First-principles data

Fe12NiPd3 (Pm-3m), on the lattice of Fe12Co3Ni | PBEsol | total magnetic moment per atom: 2.0 μ_B/atom